Calculated properties

We ran r2SCAN meta-GGA on P substituting for Ni at the (011) twin boundary in MnP-type NiSi (most stable site, one solute atom per 0.66 nm²) and found that its shortest P-Si distance from the solute is 2.26 Å, its shortest P-Ni distance from the solute is 2.37 Å, its Bader charge of the P solute is -1.47 e and its Voronoi volume of the P solute is 12.5 Å³.